Calculated properties

HSE06 ΔSCF on r2SCAN geometries run on amorphous gallium-zinc oxide (2:1 Ga:Zn), Ga atom (neighbours O at 1.84, 1.86 and 1.86 Å; H at 1.66 Å; nearest metal Zn at 2.73 Å; 1.66 Å from the defect) at an O vacancy holding one H (charge +1; as H on metal; the missing O was bonded to 3 Ga; nearest metals Ga at 1.8 Å, Ga at 1.9 Å, Ga at 2.9 Å, Ga at 3.5 Å and Zn at 3.5 Å) (remark: not checked against measurements; a learned potential made the glass; without the cell's charged background, about 0.2 eV higher per unit of positive charge) finished: core-level Ga 2p binding-energy shift (relative to its element's mean in the defect-free film) = 0.24 eV
r2SCAN ΔSCF on HSE06 geometries run on GaN capped with SiO2 on its polar surfaces, Ga atom (bonded to 3 N at 1.87 to 1.89 Å; 2.3 Å from the defect's centre; 1.1 Å into the GaN from the interface at the Ga face (0001) of GaN) at an O vacancy (charge +2; 0.7 Å into the amorphous SiO2 from the interface at the Ga face (0001) of GaN) in a stack (remark: atoms' shifts narrowly missed their lab check; one small model of the interface) finished: core-level Ga 2p binding-energy shift (relative to the mean line inside the GaN without the defect) = 1.80 eV
LAK ΔSCF on r2SCAN geometries run on Ga2O3 in the amorphous state, Ga atom (with a share of the trapped electrons; neighbours O at 1.90, 1.93 and 1.97 Å; nearest metal Ga at 2.50 Å; 1.87 Å from the defect) at an O vacancy holding one H (charge -1; as H on metal; the missing O was bonded to 3 Ga; nearest metals Ga at 1.7 Å, Ga at 1.9 Å, Ga at 2.1 Å, Ga at 3.1 Å and Ga at 3.3 Å) (remark: not checked against measurements; a learned potential made the glass; metals trap two of the electrons; includes a lasting rearrangement of the glass; without the cell's charged background, about 0.2 eV higher per unit of positive charge) finished: core-level Ga 2p binding-energy shift (relative to its element's mean in the defect-free film) = -0.26 eV
r2SCAN ΔSCF run on amorphous InGaZnO4, Ga atom (neighbours O at 1.88, 1.92, 1.97 and 2.05 Å; H at 1.63 Å; nearest metal Zn at 2.97 Å; 1.63 Å from the defect) at an O vacancy with one H 4.1 Å away (charge -1; as H on metal; the missing O was bonded to 2 Ga and 1 Zn; the metals nearest to the vacant site are In at 2.0 Å, In at 2.1 Å, In at 2.4 Å, Ga at 2.8 Å and Ga at 3.5 Å) (remark: not checked against measurements; a learned potential made the glass; it may ionize in a larger cell; metals trap two of the electrons, and in HSE06 such forms are almost never as stable as charge +1; without the cell's charged background, about 0.2 eV higher per unit of positive charge) finished: core-level Ga 2p binding-energy shift (relative to its element's mean in the defect-free film) = -0.46 eV
HSE06 ΔSCF on r2SCAN geometries run on amorphous indium-gallium oxide (2:1 In:Ga), Ga atom (neighbours O at 1.88, 1.91, 1.96 and 2.21 Å; H at 1.56 Å; nearest metal Ga at 2.79 Å; 1.56 Å from the defect) at interstitial H (charge -1; as H on metal; nearest metals Ga at 1.6 Å, In at 2.1 Å, Ga at 3.0 Å, Ga at 3.1 Å and Ga at 3.4 Å) (remark: not checked against measurements; a learned potential made the glass; usually not the lowest form at this charge; without the cell's charged background, about 0.2 eV higher per unit of positive charge) finished: core-level Ga 2p binding-energy shift (relative to its element's mean in the defect-free film) = -0.67 eV
r2SCAN ΔSCF run on amorphous indium-gallium oxide (1:1 In:Ga), Ga atom (neighbours O at 1.80, 1.82, 1.85 and 1.93 Å; nearest metal In at 3.00 Å; 3.06 Å from the defect) at interstitial H (charge +1; as a hydroxyl; nearest metals In at 2.5 Å, Ga at 2.5 Å, Ga at 2.7 Å, Ga at 3.1 Å and Ga at 3.1 Å) (remark: not checked against measurements; a learned potential made the glass; includes a lasting rearrangement of the glass; without the cell's charged background, about 0.2 eV higher per unit of positive charge) finished: core-level Ga 2p binding-energy shift (relative to its element's mean in the defect-free film) = 0.61 eV
r2SCAN ΔSCF run on amorphous gallium-zinc oxide (1:1 Ga:Zn), metal atom (of those within 4 Å) whose 1s level changes most at an O vacancy (charge +2) (remark: not checked against measurements; a learned potential made the glass; without the cell's charged background, about 0.2 eV higher per unit of positive charge; some sites include a lasting rearrangement of the glass) finished: core-level Ga 2p binding-energy shift (relative to its element's mean in the defect-free film, mean over 9 sites where that is Ga) = 0.83 eV, core-level Ga 2p binding-energy shift (relative to its element's mean in the defect-free film, lowest of 9 sites where that is Ga) = 0.43 eV, core-level Ga 2p binding-energy shift (relative to its element's mean in the defect-free film, highest of 9 sites where that is Ga) = 1.14 eV
r2SCAN ΔSCF run on amorphous gallium-zinc oxide (5:1 Ga:Zn), Ga atom (neighbours O at 1.83, 1.86 and 1.88 Å; H at 1.56 Å; nearest metal Ga at 3.19 Å; 1.56 Å from the defect) at an O vacancy holding one H (charge +1; as H on metal; the missing O was bonded to 3 Ga; nearest metals Ga at 1.7 Å, Ga at 2.3 Å, Ga at 2.5 Å, Ga at 2.9 Å and Ga at 3.3 Å) (remark: not checked against measurements; a learned potential made the glass; without the cell's charged background, about 0.2 eV higher per unit of positive charge) finished: core-level Ga 2p binding-energy shift (relative to its element's mean in the defect-free film) = -0.62 eV
r2SCAN ΔSCF run on CuAu-I ordered InGaAs2 [P-4m2], Ag on Ga's site, In and Ga in alternate (001) planes (the real alloy is mostly random), charge -2, atom: Ga with 4 As at 2.41 to 2.50 Å, 4.2 Å from the defect (remark: such values missed their lab check, which had only other elements; one k-point can split like atoms by about 0.3 eV) finished: core-level Ga 2p binding-energy shift (relative to the perfect crystal) = -0.55 eV, initial-state part of the Ga 2p shift (relative to the perfect crystal) = -0.53 eV, final-state (screening) part of the Ga 2p shift (relative to the perfect crystal) = -0.02 eV
HSE06 ΔSCF run on HfO2 on (0001) GaN, Ga atom (bonded to 4 N at 1.90 to 1.98 Å; 1.9 Å from the defect's centre; 1.6 Å into the GaN from the interface at the N face (000-1) of GaN) at an N dangling bond (backed by three Ga) (charge -1; 0.9 Å into the GaN from the interface at the N face (000-1) of GaN) in a stack (remark: atoms' shifts narrowly missed their lab check; one small model of the interface) finished: core-level Ga 2p binding-energy shift (relative to the same atom without the defect) = -0.74 eV
r2SCAN ΔSCF run on amorphous indium-gallium oxide (1:2 In:Ga), Ga atom (with a share of the trapped electrons; neighbours O at 1.90, 1.91 and 1.95 Å; nearest metal In at 2.69 Å; 1.46 Å from the defect) at an O vacancy holding one H (charge -1; as H on metal; the missing O was bonded to 1 In and 2 Ga; nearest metals Ga at 1.5 Å, In at 1.6 Å, Ga at 2.3 Å, Ga at 3.3 Å and In at 3.4 Å) (remark: not checked against measurements; a learned potential made the glass; metals trap two of the electrons, and in HSE06 such forms are almost never as stable as charge +1; without the cell's charged background, about 0.2 eV higher per unit of positive charge) finished: core-level Ga 2p binding-energy shift (relative to its element's mean in the defect-free film) = -0.63 eV
r2SCAN ΔSCF on HSE06 geometries run on Al2O3 on In0.5Ga0.5As(001) with cation termination, Ga atom (bonded to 1 O at 1.83 Å and 2 As at 2.40 to 2.49 Å; 0.0 Å from the defect's centre; 0.8 Å into the In0.5Ga0.5As from the interface) at a Ga dangling bond (backed by two As and one O) (charge +1; 0.8 Å into the In0.5Ga0.5As from the interface) in a stack (remark: atoms' shifts narrowly missed their lab check; one small model of the interface; the alloy is an ordered stand-in) finished: core-level Ga 2p binding-energy shift (relative to the same atom without the defect) = 1.03 eV
LAK ΔSCF on r2SCAN geometries run on amorphous mixed oxide of indium, gallium and zinc in the atomic proportions 2:1:1, Ga atom (neighbours O at 1.80, 1.83, 1.86 and 1.87 Å; nearest metal Zn at 3.13 Å; 2.27 Å from the defect) at interstitial H (charge +1; as a hydroxyl; nearest metals Ga at 2.3 Å, In at 2.6 Å, In at 2.8 Å, Ga at 3.1 Å and In at 3.2 Å) (remark: not checked against measurements; a learned potential made the glass; includes a lasting rearrangement of the glass; without the cell's charged background, about 0.2 eV higher per unit of positive charge) finished: core-level Ga 2p binding-energy shift (relative to its element's mean in the defect-free film) = -0.05 eV
HSE06 ΔSCF on r2SCAN geometries run on amorphous mixed oxide of indium, gallium and zinc in the atomic proportions 1:4:1, metal with a share of the trapped electrons at interstitial H (charge -1; with two electrons trapped on metals) (remark: not checked against measurements; a learned potential made the glass; without the cell's charged background, about 0.2 eV higher per unit of positive charge; some sites may ionize in a larger cell; most sites include a lasting rearrangement of the glass; most sites are probably less stable than at charge +1) finished: core-level Ga 2p binding-energy shift (relative to its element's mean in the defect-free film, mean over 17 sites where that is Ga) = -0.57 eV, core-level Ga 2p binding-energy shift (relative to its element's mean in the defect-free film, lowest of 17 sites where that is Ga) = -1.24 eV, core-level Ga 2p binding-energy shift (relative to its element's mean in the defect-free film, highest of 17 sites where that is Ga) = 0.08 eV
HSE06 ΔSCF on r2SCAN geometries run on amorphous mixed oxide of indium, gallium and zinc in the atomic proportions 1:1:2, Ga atom (with a share of the trapped electrons; neighbours O at 1.87, 1.90 and 1.90 Å; nearest metal Zn at 2.42 Å; 1.63 Å from the defect) at an O vacancy with one H 3.4 Å away (charge -1; as H on metal; the missing O was bonded to 1 Ga and 3 Zn; the metals nearest to the vacant site are Zn at 1.5 Å, Ga at 1.6 Å, Zn at 2.8 Å, Zn at 3.3 Å and Zn at 3.4 Å) (remark: not checked against measurements; a learned potential made the glass; metals trap two of the electrons, and in HSE06 such forms are almost never as stable as charge +1; without the cell's charged background, about 0.2 eV higher per unit of positive charge) finished: core-level Ga 2p binding-energy shift (relative to its element's mean in the defect-free film) = -0.80 eV
LAK ΔSCF on r2SCAN geometries run on amorphous In-Ga-Zn oxide (In:Ga:Zn = 3:1:1), Ga atom (with a share of the trapped electrons; neighbours O at 1.87, 1.91 and 1.95 Å; nearest metal In at 2.63 Å; 1.64 Å from the defect) at an O vacancy with one H 4.0 Å away (charge -1; as H on metal; the missing O was bonded to 2 In and 2 Zn; the metals nearest to the vacant site are Ga at 1.6 Å, In at 1.6 Å, Zn at 2.1 Å, Ga at 3.2 Å and Zn at 3.4 Å) (remark: not checked against measurements; a learned potential made the glass; it may ionize in a larger cell; metals trap two of the electrons, and in HSE06 such forms are almost never as stable as charge +1; without the cell's charged background, about 0.2 eV higher per unit of positive charge) finished: core-level Ga 2p binding-energy shift (relative to its element's mean in the defect-free film) = -0.44 eV
r2SCAN ΔSCF run on amorphous mixed oxide of indium, gallium and zinc in the atomic proportions 3:2:1, Ga atom (neighbours O at 1.83, 1.91, 1.94 and 2.23 Å; H at 1.63 Å; nearest metal In at 2.84 Å; 1.63 Å from the defect) at an O vacancy holding one H (charge -1; as H on metal; the missing O was bonded to 2 In, 1 Ga and 1 Zn; nearest metals Ga at 1.9 Å, Zn at 2.1 Å, In at 2.2 Å, In at 2.4 Å and In at 3.6 Å) (remark: not checked against measurements; a learned potential made the glass; it may ionize in a larger cell; metals trap two of the electrons, and in HSE06 such forms are almost never as stable as charge +1; without the cell's charged background, about 0.2 eV higher per unit of positive charge) finished: core-level Ga 2p binding-energy shift (relative to its element's mean in the defect-free film) = -0.27 eV
HSE06 ΔSCF on r2SCAN geometries run on amorphous gallium-zinc oxide (1:2 Ga:Zn), Ga atom (with a share of the trapped electrons; neighbours O at 1.87, 1.89 and 1.99 Å; nearest metal Zn at 2.40 Å; 1.77 Å from the defect) at an O vacancy with one H 3.8 Å away (charge -1; as H on metal; the missing O was bonded to 2 Ga and 1 Zn; the metals nearest to the vacant site are Zn at 1.7 Å, Ga at 1.8 Å, Zn at 2.1 Å, Zn at 2.4 Å and Zn at 2.8 Å) (remark: not checked against measurements; a learned potential made the glass; metals trap two of the electrons, and in HSE06 such forms are almost never as stable as charge +1; without the cell's charged background, about 0.2 eV higher per unit of positive charge) finished: core-level Ga 2p binding-energy shift (relative to its element's mean in the defect-free film) = -0.44 eV
HSE06 ΔSCF run on amorphous InGaZnO4 with an amorphous SiO2 overlayer, Ga atom (bonded to 3 O at 1.86 to 1.91 Å and 1 N at 1.87 Å; bonded to the added N; 2.6 Å into the amorphous InGaZnO4 from the interface) at an O vacancy with added N (charge -1; 1.3 Å into the amorphous InGaZnO4 from the interface) in a stack (remark: atoms' shifts narrowly missed their lab check; one small model of the interface) finished: core-level Ga 2p binding-energy shift (relative to the mean line inside the amorphous InGaZnO4 without the defect) = -0.87 eV
HSE06 ΔSCF on r2SCAN geometries run on amorphous mixed oxide of indium, gallium and zinc in the atomic proportions 2:3:1, Ga atom (neighbours O at 1.83, 1.90, 1.90, 1.98 and 2.02 Å; nearest metal Ga at 2.77 Å; 2.55 Å from the defect) at interstitial H (charge +1; as a hydroxyl; nearest metals Ga at 2.5 Å, Ga at 2.6 Å, Ga at 2.6 Å, Zn at 2.7 Å and In at 2.8 Å) (remark: not checked against measurements; a learned potential made the glass; without the cell's charged background, about 0.2 eV higher per unit of positive charge) finished: core-level Ga 2p binding-energy shift (relative to its element's mean in the defect-free film) = -0.22 eV
LAK ΔSCF on r2SCAN geometries run on amorphous indium-gallium oxide (1:5 In:Ga), Ga atom (neighbours O at 1.84, 1.93, 1.96 and 1.98 Å; H at 1.71 Å; nearest metal Ga at 2.66 Å; 1.71 Å from the defect) at interstitial H (charge -1; as H on metal; nearest metals Ga at 1.7 Å, Ga at 1.8 Å, Ga at 2.7 Å, Ga at 3.2 Å and Ga at 3.2 Å) (remark: not checked against measurements; a learned potential made the glass; usually not the lowest form at this charge; without the cell's charged background, about 0.2 eV higher per unit of positive charge) finished: core-level Ga 2p binding-energy shift (relative to its element's mean in the defect-free film) = -0.30 eV
LAK ΔSCF on r2SCAN geometries run on amorphous In-Ga-Zn oxide (In:Ga:Zn = 1:2:1), metal atom (of those within 4 Å) whose 1s level changes most at an O vacancy (charge +2) (remark: not checked against measurements; a learned potential made the glass; without the cell's charged background, about 0.2 eV higher per unit of positive charge; some sites aren't minima in HSE06; some sites include a lasting rearrangement of the glass) finished: core-level Ga 2p binding-energy shift (relative to its element's mean in the defect-free film, mean over 16 sites where that is Ga) = 0.59 eV, core-level Ga 2p binding-energy shift (relative to its element's mean in the defect-free film, lowest of 16 sites where that is Ga) = 0.09 eV, core-level Ga 2p binding-energy shift (relative to its element's mean in the defect-free film, highest of 16 sites where that is Ga) = 1.13 eV, core-level Ga 2p binding-energy shift (relative to its element's mean in the defect-free film, mean over the 12 sites where it's bonded to 4 O) = 0.57 eV, core-level Ga 2p binding-energy shift (relative to its element's mean in the defect-free film, mean over the 3 sites where it's bonded to 5 O) = 0.47 eV, core-level In 3d binding-energy shift (relative to its element's mean in the defect-free film, mean over 6 sites where that is In) = 0.38 eV
LAK ΔSCF on r2SCAN geometries run on amorphous mixed oxide of indium, gallium and zinc in the atomic proportions 10:1:1, Ga atom (with a share of the trapped electrons; neighbours O at 1.89, 1.89 and 1.94 Å; nearest metal In at 2.81 Å; 1.58 Å from the defect) at an O vacancy with one H 2.5 Å away (charge -1; as H on metal; the missing O was bonded to 3 In and 1 Ga; the metals nearest to the vacant site are Ga at 1.6 Å, In at 2.1 Å, In at 2.2 Å, In at 2.4 Å and In at 3.6 Å) (remark: not checked against measurements; a learned potential made the glass; the structure isn't a minimum in HSE06; metals trap two of the electrons, and in HSE06 such forms are almost never as stable as charge +1; without the cell's charged background, about 0.2 eV higher per unit of positive charge) finished: core-level Ga 2p binding-energy shift (relative to its element's mean in the defect-free film) = -0.43 eV
r2SCAN ΔSCF run on amorphous mixed oxide of indium, gallium and zinc in the atomic proportions 1:3:6, Ga atom (with a share of the trapped electrons; neighbours O at 1.86, 1.87 and 1.94 Å; nearest metal Ga at 2.47 Å; 3.95 Å from the defect) at interstitial H (charge -1; as a hydroxyl; nearest metals Zn at 2.4 Å, In at 2.6 Å, Ga at 2.6 Å, Ga at 2.6 Å and Zn at 2.7 Å) (remark: not checked against measurements; a learned potential made the glass; metals trap two of the electrons, and in HSE06 such forms are almost never as stable as charge +1; without the cell's charged background, about 0.2 eV higher per unit of positive charge) finished: core-level Ga 2p binding-energy shift (relative to its element's mean in the defect-free film) = -0.91 eV
r2SCAN ΔSCF on HSE06 geometries run on amorphous InGaZn4O7 with an amorphous HfO2 overlayer, Ga atom (bonded to 3 O at 1.86 to 1.92 Å and 1 N at 1.87 Å; bonded to the added N; 0.6 Å into the amorphous InGaZn4O7 from the interface) at an O vacancy with added N (charge -1; 0.9 Å into the amorphous InGaZn4O7 from the interface) in a stack (remark: atoms' shifts narrowly missed their lab check; one small model of the interface) finished: core-level Ga 2p binding-energy shift (relative to the same atom without the defect) = -0.47 eV
PBEsol ΔSCF on HSE06 geometries run on amorphous In3GaZn2O8 with an amorphous Al2O3 overlayer, Ga atom (bonded to 3 O at 1.89 to 1.92 Å and 1 In at 2.71 Å; 1.8 Å from the defect's centre; 1.2 Å into the amorphous In3GaZn2O8 from the interface) at an O vacancy (charge 0; 1.1 Å into the amorphous In3GaZn2O8 from the interface) in a stack (remark: atoms' shifts narrowly missed their lab check; one small model of the interface; includes a wider rearrangement of the stack; atoms move off their sites) finished: core-level Ga 2p binding-energy shift (relative to the mean line inside the amorphous In3GaZn2O8 without the defect) = -0.18 eV, initial-state part of the Ga 2p shift (relative to the mean line inside the amorphous In3GaZn2O8 without the defect) = 0.38 eV, final-state (screening) part of the Ga 2p shift (relative to the mean line inside the amorphous In3GaZn2O8 without the defect) = -0.56 eV
HSE06 ΔSCF on r2SCAN geometries run on amorphous In-Ga-Zn oxide (In:Ga:Zn = 2:1:3), Ga atom (with a share of the trapped electrons; neighbours O at 1.91, 1.92 and 1.99 Å; nearest metal Zn at 2.59 Å; 1.39 Å from the defect) at an O vacancy (charge 0; the missing O was bonded to 1 Ga and 2 Zn; nearest metals Ga at 1.4 Å, Zn at 1.5 Å, Zn at 2.1 Å, Zn at 3.1 Å and In at 3.5 Å) (remark: not checked against measurements; a learned potential made the glass) finished: core-level Ga 2p binding-energy shift (relative to its element's mean in the defect-free film) = -0.43 eV
r2SCAN ΔSCF run on amorphous In-Ga-Zn oxide (In:Ga:Zn = 1:1:4), Ga atom (neighbours O at 1.89, 1.90, 1.94, 1.98 and 2.08 Å; nearest metal Zn at 3.20 Å; 2.57 Å from the defect) at interstitial H (charge +1; as a hydroxyl; nearest metals Zn at 2.3 Å, Ga at 2.4 Å, Zn at 2.5 Å, Ga at 2.6 Å and Zn at 3.1 Å) (remark: not checked against measurements; a learned potential made the glass; includes a lasting rearrangement of the glass; without the cell's charged background, about 0.2 eV higher per unit of positive charge) finished: core-level Ga 2p binding-energy shift (relative to its element's mean in the defect-free film) = 0.49 eV
r2SCAN ΔSCF run on wurtzite GaN [P6_3mc], Zn-for-Ga substitution paired with an As-for-N substitution, charge +1, atom: Ga with 3 N at 1.91 to 1.94 Å and 1 As at 2.30 Å, 2.3 Å from the defect (remark: such values missed their lab check, which had only other elements; the ground state's spin is unsure) finished: core-level Ga 2p binding-energy shift (relative to the perfect crystal) = 0.36 eV, initial-state part of the Ga 2p shift (relative to the perfect crystal) = 0.72 eV, final-state (screening) part of the Ga 2p shift (relative to the perfect crystal) = -0.36 eV
r2SCAN ΔSCF on HSE06 geometries run on GaN capped with Si3N4 on its polar surfaces, Ga atom (bonded to 3 N at 1.95 to 1.99 Å and 1 Ga at 2.84 Å; 1.9 Å from the defect's centre; 6.0 Å into the GaN from the interface at the Ga face (0001) of GaN) at an N vacancy (charge 0; spin moment 1 μB; 6.0 Å into the GaN from the interface at the N face (000-1) of GaN) in a stack (remark: atoms' shifts narrowly missed their lab check; one small model of the interface; the mean of any spin-split line) finished: core-level Ga 2p binding-energy shift (relative to the same atom without the defect) = -0.29 eV
r2SCAN ΔSCF on HSE06 geometries run on Al2O3 on the Ga-terminated GaAs(001) surface, Ga atom (bonded to 1 O at 1.82 Å and 2 As at 2.37 to 2.38 Å; 0.0 Å from the defect's centre; 0.9 Å into the GaAs from the interface) at a Ga dangling bond (backed by two As and one O) (charge +1; 0.9 Å into the GaAs from the interface) in a stack (remark: atoms' shifts narrowly missed their lab check; one small model of the interface) finished: core-level Ga 2p binding-energy shift (relative to the same atom without the defect) = 0.96 eV
HSE06 ΔSCF on r2SCAN geometries run on amorphous gallium-zinc oxide (1:5 Ga:Zn), Ga atom (with a share of the trapped electrons; neighbours O at 1.87, 1.87 and 1.89 Å; nearest metal Ga at 2.50 Å; 1.58 Å from the defect) at an O vacancy with one H 2.3 Å away (charge -1; as H on metal; the missing O was bonded to 2 Ga and 1 Zn; the metals nearest to the vacant site are Ga at 1.6 Å, Ga at 1.8 Å, Zn at 2.5 Å, Zn at 2.9 Å and Zn at 3.3 Å) (remark: not checked against measurements; a learned potential made the glass; metals trap two of the electrons, and in HSE06 such forms are almost never as stable as charge +1; without the cell's charged background, about 0.2 eV higher per unit of positive charge) finished: core-level Ga 2p binding-energy shift (relative to its element's mean in the defect-free film) = -0.58 eV